compound  space group  case  method  coherence length without defects in r2SCAN, with any correction for spin-orbit coupling [nm]  spread of the superconducting gap over the Fermi surface in r2SCAN, with any correction for spin-orbit coupling [%]  product of λ and the phonons' mean square energy in r2SCAN, with any correction for spin-orbit coupling [meV²]
tetragonal Co1 Ir1 Si4  I41/amd  spin-orbit: if heavy  Eliashberg theory (on r2SCAN's linear response, with PBEsol's spin-orbit correction)  130  42  452